DFT results

crystal  space group  case  method  remark  result
tetragonal ordered TiTa0.5Nb0.5NiAl5  I4/mmm, no. 139  -  DFT-r2SCAN  -  net moment 0.2 μB per atom
monoclinic LiFeBr2I2  C2, no. 5  +1.5% (001) biaxial strain, out-of-plane dimension fixed  DFT-r2SCAN  -  net moment 0.0 μB per atom
Cr2Pd3Pt3  Fmmm  no spin  DFT-PBEsol  -  density of states within about 0.4 eV of the Fermi level 1.775 states/eV per atom; energy relative to the ferromagnetic start 687.1 meV per Cr atom
monoclinic ordered W0.5Mo0.5S0.5Se1.5  P2_1/m, no. 11  -  rev-vdW-DF2  -  volume 20 Å³ per atom
C8H4P2  P21/c  -  HSE06+D3  -  calculated smallest direct gap 2.760 eV; hole mass (harmonic mean over directions) 1.600 m_e
monoclinic TcPdO4  P2_1/c, no. 14  -  DFT-r2SCAN  -  volume 11 Å³ per atom
monoclinic SnPtS2Se2  Pm, no. 6  -  SG4  doubtful: it includes the strain energy of another functional's geometry  energy of formation -0.4 eV per atom
WRu2Ga  P4/mmm  -  DFT-HSE06  -  density of states within about 0.2 eV of the Fermi level 0.371 states/eV per atom; mean Fermi velocity 7.520 10⁵ m/s
Ba2UZnO6  Fm-3m  +1.5% biaxial strain in the (001) plane  HISS  -  calculated smallest direct gap 4.464 eV
rhombohedral ordered Hf0.8Ti0.2C  R-3m, no. 166  -  vdW-DF3-opt1  -  volume 12 Å³ per atom
tetragonal InBP2  P-4m2, no. 115  -  MACE-MPA-0 (machine-learned potential)  without LO-TO splitting  top optical phonon 460 cm⁻¹
hexagonal MgZn5Se6  P-62m, no. 189  -  DFT-r2SCAN  -  volume 23 Å³ per atom
rhombohedral Ge6SnSe8  R-3, no. 148  -  BEEF-vdW  -  mean electron mass 0.77 electron masses
YF3  P63/mmc  -  WC  -  hole mass (harmonic mean over directions) 2.333 m_e
tetragonal NbVO5  P4/nmm, no. 129  uniaxial strain ∥ [001]: +2%  DFT-r2SCAN  -  lattice constant a 6.748 Å; lattice constant c 4.170 Å; density 3.915 g/cm³; mean distance to the nearest neighbour 1.725 Å; shortest distance from V to its first shell of neighbours 1.709 Å; longest distance from V to its first shell of neighbours 1.709 Å
orthorhombic C3H3BrO2  Cmc2_1, no. 36  -  rVV10  -  onset of strong absorption (10 per μm) 2.775 eV; reflectance at 589 nm 14.10 %; refractive index at 589 nm 2.203; extinction coefficient at 589 nm 0.000; refractive index at 193 nm 1.604; extinction coefficient at 193 nm 0.284
monoclinic RbCuAg2Se2  C2/m, no. 12  -  DFT-HSE06  -  volume 32 Å³ per atom
tetragonal ZrCu6Al  P4/mmm, no. 123  -  MGGAC  -  density of states within about 0.2 eV of the Fermi level 0.515 states/eV per atom
NdAuIn3  I4mm  on the lattice of NdCuIn3  mBEEF  -  density of states within about 0.2 eV of the Fermi level 1.462 states/eV per atom; spin polarisation near the Fermi level 77.68 %; largest spin moment on one atom 3.090 μB
tetragonal MoCo3Si2  P4/mmm, no. 123  in the unit cell of MoRu3Si2  SevenNet-l3i5 (machine-learned potential)  -  shear modulus (Hill average) 17.09 GPa; Young's modulus (Hill average) 46.95 GPa; elastic constant C11 63.30 GPa; elastic constant C12 61.34 GPa; elastic constant C13 55.38 GPa; elastic constant C33 93.71 GPa
spinel Y2CdS4  Fd-3m  -  revTPSS  -  calculated band gap 1.2 eV
Heusler TiRu2Ga  Fm-3m, no. 225  -  rSCAN  -  density of states within about 0.2 eV of the Fermi level 0.833 states/eV per atom; mean Fermi velocity 3.481 10⁵ m/s
VIr3Ga2  P4/mmm  at 5 GPa  SevenNet-l3i5 (machine-learned potential)  -  elastic constant C44 35.10 GPa; Poisson's ratio (Hill average) 0.415; longitudinal speed of sound in a polycrystal 4.594 km/s; transverse speed of sound in a polycrystal 1.753 km/s; elastic Debye temperature 245.2 K
monoclinic TaCr2Mo8  C2/m, no. 12  -  DFT-PBEsol  without LO-TO splitting  top optical phonon 267 cm⁻¹